DFT results

With r2SCAN+rVV10, we obtain for a freestanding (101)-oriented Hf0.5Zr0.5O2 thin film 8 cation layers thick, cut from the ferroelectric orthorhombic Pca2_1 phase (pristine surfaces, applied biaxial strain -3%, c-axis polarization, Hf and Zr occupying alternate cation planes) (remark: not checked against measurements; includes the effect of the field from its faces' net charge; it may have no barrier to the lower form; only metastable) an excess stress per surface in the direction of the 4.89 Å cell edge (positive values tensile) of -0.44 N/m, an excess in-plane normal force per unit width per face perpendicular to the 4.89 Å cell edge (positive in tension) of 6.09 N/m and an absolute excess shear stress per surface along the 4.89 Å lattice vector of 0.15 N/m.